{"compound": "Ni2Sn3", "space_group": "P63/mmc", "method": "PET-OMat-S (machine-learned potential)", "E_f [eV per atom]": -0.2}